alpha-quartz SiO2, defect pair of substitutional As on the Si site and substitutional F on the O site, charge +1, spin 1/2, about C1 symmetry, nucleus: O with 1 Si at 1.66 Å and 1 As at 1.72 Å, 1.72 Å from the atom with the most spin
functional: DD-PBE0 on HSE06 geometries
remark: this charge is never the stable one
¹⁷O isotropic hyperfine coupling constant: -22.9 MHz
electron–nuclear dipolar coupling constant T for ¹⁷O (A∥ = A_iso + 2T): -26.6 MHz
eQV_zz/h at the ¹⁷O nucleus: -8.01 MHz
net spin within the atom's Voronoi cell: 0.136 electrons

monoclinic HfO2, interstitial W, charge -3, spin 1/2, about C1 symmetry, nucleus: O with 4 Hf at 2.11 to 2.26 Å, 3.64 Å from the atom with the most spin
functional: DD-PBE0 on HSE06 geometries
remark: this charge is never the stable one
¹⁷O isotropic hyperfine coupling constant: -10.2 MHz
electron–nuclear dipolar coupling constant T for ¹⁷O (A∥ = A_iso + 2T): -2.78 MHz
eQV_zz/h at the ¹⁷O nucleus: -1.03 MHz
net spin within the atom's Voronoi cell: 0.046 electrons